Calculated properties

a mean-field microkinetic model on rev-vdW-DF2 (worse than guessing on published processes) gives thermal ALD of Mo on Mo(110) from MoOCl3, then H2O (doses: 10 Pa for 2 s then 100 Pa for 10 s, with 5 s purges) (remark: this model missed its lab check; saturation is unsure, as dense layers rebuild the surface; no growth of Mo, with solid MoO2 favoured; that may be false, as this functional puts deposition too far uphill) a net Mo growth per cycle at 100 °C of 0.00 atoms/nm², a net Mo growth per cycle at 200 °C of 0.00 atoms/nm² and a net Mo growth per cycle at 400 °C of 0.00 atoms/nm².

ωB97M-V//ωB97X-D3(BJ) gives the gas-phase dissociative ionization e⁻ + AsMe2Ph → AsMe2⁺ + Ph + 2 e⁻ (remark: not checked against measurements) a thermodynamic threshold energy at 0 K of 10.99 eV.

r2SCAN+rVV10 predicts that Pca2₁ ZrO$_{2}$ with 6.25% Er on cation sites, compensated by vacancies on 1.56% of O sites (σ = 0, Zr$_{30}$Er$_{2}$O$_{63}$ SQS (one configuration), homogeneous P reversal through Pbcm, O anions traversing the metal planes) (remark: not checked against measurements) has a switching barrier E$_{b}$ of 133.2 meV per formula unit, a ΔE between final and initial polarization states, E$_{final}$ − E$_{initial}$, with dopants kept on their original sites of 2.3 meV per formula unit and a c-axis spontaneous polarization, half the polarization change on switching of 66.5 μC/cm².

r2SCAN + Boltzmann transport predicts that bcc W(110) under a thin melt-quenched Ta layer (layer areal density 28 atoms/nm², average of 2 samples, 114 Å² in-plane cell) (remark: this method missed its lab check; a learned potential made the layer; so thin a layer can crystallize, which makes the result depend on the cell; the samples are probably one ordered structure) has a fraction of drift momentum lost in surface scattering, 1 - p (0 if specular) of 0.022, a dρ/d(1/t) per surface in the thick-film limit, averaged over transport directions of 0.31 μΩ cm nm, a surface-scattering contribution to the resistivity–thickness product per surface, thick-film limit, current along [001] of 0.22 μΩ cm nm and a surface-scattering contribution to the resistivity–thickness product per surface, thick-film limit, current along [1$\bar{1}$0] of 0.40 μΩ cm nm.

r2SCAN+rVV10 predicts that a 180° ferroelectric domain wall lying in the (11$\bar{2}$0) plane of wurtzite Al$_{0.667}$Sc$_{0.333}$N (armchair-type inversion domain boundary, one disorder realization with 240 sites) has an a-axis lattice constant of the single-domain state of 3.265 Å and a unit-cell parameter c in the single-domain state of 4.984 Å.

r2SCAN+rVV10 gives an antiparallel bilayer of CdBr2 on InSe in AbbA CbA stacking (sites lettered from the bottom, anions in capitals, strained to a common lattice) (remark: not checked against measurements) a total energy relative to the AbbA BaC-stacked bilayer of 1.34 meV per unit cell, a distance from the top atomic plane of the lower layer to the bottom atomic plane of the upper layer of 3.165 Å, a potential step (top vacuum minus bottom vacuum) of 77.4 mV, an interlayer shear mode (SM) frequency for rigid layers of 12.9 cm-1, an interlayer breathing mode of rigid layers of 23.7 cm-1 and an interlayer charge transfer (electrons moved from the lower to the upper layer) of -1.95 ×10¹² cm⁻².

rev-vdW-DF2//PBE0-D3(BJ) gives the gas-phase reaction Co(tmeda)Cl2 → CoCl2 + tmeda (tmeda: tetramethylethylenediamine) (remark: not checked against measurements) a reaction enthalpy at 298 K of 186.5 kJ/mol.

PBE0-D3(BJ) on r2SCAN+rVV10 geometries gives the reaction Al-O + H2S → Al-SH + H-O of one molecule with one Al-O bond in glassy Al$_{2}$O$_{3}$ (one scissile bond of 1.77 Å selected for a low-lying transition state, with 4 O around the target Al and 3 Al around the leaving O, whose other bonds are at 91° and 138° to it) (remark: the same calculation in r2SCAN+rVV10 missed its lab check on reaction energies; a learned potential made the glass; other bonds change too; the search is unsure in glasses with a metal; the attacked bond doesn't fully break) an E(product) − E(empty glass) − E(free molecule) of 0.14 eV.

r2SCAN meta-GGA predicts that a Ga atom (bonded to 4 O; 3.99 Å from the defect) at an O vacancy holding two H (charge +2; as one H on metal and a hydroxyl; the missing O was bonded to 3 In; nearest metals In at 2.0 Å, In at 2.2 Å, In at 2.2 Å, Ga at 3.0 Å and Zn at 3.1 Å) in In-Ga-Zn oxide (amorphous, 4:2:3 metal atomic ratio) (remark: not checked against measurements; a learned potential made the glass; without the cell's charged background, about 0.2 eV higher per unit of positive charge; with the core hole its sign may differ) has a Ga 1s BE shift (initial state only) vs. mean Ga BE of the defect-free film of 0.40 eV and a Ga 1s binding energy shift in the initial-state approximation, relative to the same atom without the defect of 0.30 eV.

LAK on r2SCAN+rVV10 geometries predicts that 2H-phase MoS$_{2}$ (P63/mmc) with 12.5% substitution of V for Mo (dopant density 2.3×10²¹ cm⁻³) (layered bulk, periodic dopants (q = 0), undoped r2SCAN+rVV10 cell, w/o SOC) (remark: the same calculation in HSE06 missed its lab check) has a calculated ΔE$_{g}$ (undoped host, same hole density, jellium background) of 0.011 eV, a hole optical mass in the jellium-doped pure host at equal carrier density of 0.978 m₀ and an unscreened plasma energy E$_{p}$ of the host crystal with the same hole density compensated by jellium instead of dopant ions of 1.80 eV.

r2SCAN meta-GGA predicts that an O atom (neighbours In at 2.05 Å (which has 5 O), In at 2.09 Å (5 O), In at 2.17 Å (6 O); 2.53 Å from the defect) at an O vacancy holding one H (charge +1; as H on metal; the missing O was bonded to 4 In; nearest metals In at 2.1 Å, In at 2.2 Å, In at 2.2 Å, In at 2.4 Å and Zn at 3.5 Å) in a-In-Zn-O (cation ratio In:Zn = 1:1) (remark: such values missed their lab check; a learned potential made the glass) has a ¹⁷O quadrupolar coupling constant C_Q of -3.52 MHz and a η (EFG) of 0.54.

HISS predicts that nitrogen substituting for oxygen in amorphous InGaZnO$_{4}$ with a low density of 5.24 g/cm³ (O site originally coordinated by two Ga (1.81, 1.85 Å) and one Zn (2.01 Å), Fermi level at the CBM, referenced to ½N$_{2}$ and ½O$_{2}$) (remark: a learned potential made the glass; not checked against measurements, and a related check on crystals missed; one site in one model; may include the glass's own relaxation; includes a lasting rearrangement of the glass) has a defect formation energy, q = -1 of 3.89 eV.

HSE06 on r2SCAN geometries gives a Ga atom (bonded to 4 O; 2.87 Å from the defect) at an O vacancy (charge +2; the missing O was bonded to 2 In and 1 Ga; nearest metals In at 2.2 Å, Ga at 2.9 Å, Zn at 3.2 Å, In at 3.4 Å and Ga at 3.8 Å) in In-Ga-Zn oxide (amorphous, 2:1:1 metal atomic ratio) (remark: such values missed their lab check; a learned potential made the glass) a ⁷¹Ga quadrupole coupling C_Q (eQV_zz/h) of -16.8 MHz.

LAK on r2SCAN geometries predicts that an In atom (bonded to 6 O; 2.47 Å from the defect) at interstitial H (charge -1; as a hydroxyl; nearest metals In at 2.5 Å, Ga at 2.5 Å, In at 2.6 Å, In at 2.6 Å and In at 2.9 Å) in a-In-Ga-O (cation ratio In:Ga = 2:1) (remark: such values missed their lab check, which had only other elements; a learned potential made the glass; it may ionize in a larger cell; metals trap two of the electrons, and in HSE06 such forms are almost never as stable as charge +1; includes a lasting rearrangement of the glass) has a ¹¹⁵In quadrupolar coupling constant C_Q of 241 MHz.

PBE0-D3(BJ)/SMD//B3LYP-D4 predicts that H$_{3}$PO$_{4}$-mediated Si–N bond scission in the SiCN model cluster Si(OH)$_{3}$-NHSi(CH$_{3}$)$_{3}$ in water (explicit solvation by 3 further H2O, 1 mol dm⁻³ etchant, by an associative mechanism) (remark: this method missed its lab check; the change with temperature is unreliable; ωB97M-V's Si-N barriers are far below those from measured etch rates) has a log10 of the Eyring rate constant per bond (s⁻¹) at 80 °C and 1 M etchant of 8.7 and a log10 of the Eyring rate constant per bond (s⁻¹) at 160 °C and 1 M etchant of 7.4.

r2SCAN meta-GGA gives Pca2₁ HfO$_{2}$ with 3.12% Ba on cation sites, compensated by vacancies on 1.56% of O sites (film orientation (111), biaxial strain -1%, one Hf$_{31}$BaO$_{63}$ SQS, switching path: uniform, via tetragonal) (remark: not checked against measurements) a switching barrier E$_{b}$ of 81.0 meV per formula unit, a ΔE between final and initial polarization states, E$_{final}$ − E$_{initial}$, with dopants kept on their original sites of 60.8 meV per formula unit and a c-axis spontaneous polarization, half the polarization change on switching of 49.1 μC/cm².

PBEsol ΔSCF on r2SCAN+rVV10 geometries gives an N atom (bonded to 2 C and Hf, and to Si of the surface) of intact adsorbed Hf(NEtMe)4 on a-SiO$_{2}$ (4.1 OH/nm²) (surface coverage 0.69 nm⁻²) (remark: its lab check passed, but had no case like this; one small patch, and a learned potential made the glass; the surface is metastable, as it has a lower form; at best metastable, as a reacted form is lower) an E$_{B}$(N 1s) (adsorbate-free surface E$_{vac}$ = 0, calibrated to one experimental line) of 404.58 eV.

rev-vdW-DF2//r2SCAN+rVV10 gives the reaction Ru(chd)(CO)3 → Ru(chd)(CO)3* (between the inhibitors; Ru(chd)(CO)3 = tricarbonyl(1,3-cyclohexadiene)ruthenium) at a full inhibitor layer of bis(dimethylamino)dimethylsilane (bound by SiMe2(NMe2)2 → SiC6H17N2* + ½ H2; 1.9 per nm²) on clean Ru(0001) surface (A = 1.57 nm² per cell) (remark: not checked against measurements; the inhibitors move aside, over an unknown barrier; the top may be a constrained point on the way into the layer) an apparent activation energy relative to the separated reactants of 0.59 eV and an activation barrier from the adsorbed state of 1.08 eV.

rev-vdW-DF2//r2SCAN+rVV10 gives the etch step (*N)2(*NH)Si(OH) + HCl(g) → (*N)2(*NH)SiCl + H2O(g) (HCl replacing OH) on β-Si3N4(0001) with 6.0 OH and 6.0 NH per nm² (1.50 nm² cell) (remark: not checked against measurements; the surface is metastable, as it has a lower form) a ΔE$_{ads}$ prior to reaction (< 0 when bound) of -0.34 eV, a relative energy of the separated products (separated reactants = 0) of 0.29 eV, an adsorbed product complex energy with respect to the isolated reactants of -0.12 eV and a desorption energy of the gas-phase product of 0.41 eV.

a mean-field microkinetic model on optB88-vdW//rev-vdW-DF2 (worse than guessing on published processes) gives thermal ALD cycle [RhCl(PF3)2]2/purge/O2/purge for Rh growth on Rh(111) (doses: 10 Pa for 2 s then 100 Pa for 10 s, with 5 s purges) (remark: this model missed its lab check; no growth of Rh; that may be false, as this functional puts deposition too far uphill) a net Rh growth per cycle at 100 °C of 0.00 atoms/nm².

rev-vdW-DF2 gives the dissociation of adsorbed CH$_{3}$CH$_{2}$CH$_{2}$C into adsorbed CH$_{3}$CH$_{2}$CHC and H on Ir(111) (remark: not checked against measurements) a ΔE$_{r}$ (each adsorbed species calculated separately) of -0.01 eV.

HSE06 hybrid DFT gives D023 Al3Zr (space group I4/mmm) (D023 structure) (remark: not checked against measurements) a G/A (ballistic) across (001) of 0.286 ×10¹⁵ S/m², a G/A (ballistic) across (100) of 0.428 ×10¹⁵ S/m², a G/A (ballistic) across (110) of 0.427 ×10¹⁵ S/m², a G/A (ballistic) across (101) of 0.426 ×10¹⁵ S/m², a G/A (ballistic) across (111) of 0.424 ×10¹⁵ S/m² and a direction-averaged specific Sharvin conductance of 0.386 ×10¹⁵ S/m².

HSE06 on r2SCAN+rVV10 geometries gives a free-standing ZrO$_{2}$ slab (parent phase: polar orthorhombic Pca21, orientation: (110), cation layers: 6) (polar c axis, bare surfaces) (remark: not checked against measurements; the k-mesh can miss a band edge) an energy from the valence band maximum to the vacuum level (average of both surfaces) of 6.54 eV, an EA (average of both surfaces) of 1.45 eV and a calculated energy band gap (counting any surface states) of 5.09 eV.

ωB97M-V//ωB97X-D3(BJ) predicts that the dissociation of an isolated SO$_{2}$Cl$_{2}$ molecule into SOCl$_{2}$ and O⁻ upon capture of a free electron (remark: not checked against measurements) has a thermodynamic threshold energy at 0 K of 2.49 eV.